First-principles data

Compound; Symmetry; Functional; Elastic constant C33 [GPa]; Elastic constant C44 [GPa]; Poisson's ratio (Hill average); Longitudinal speed of sound in a polycrystal [km/s]; Transverse speed of sound in a polycrystal [km/s]; Elastic Debye temperature [K]
La2NiPtGa4Al8; I4/mmm; r2SCAN; 173.4; 67.65; 0.239; 5.630; 3.297; 412.3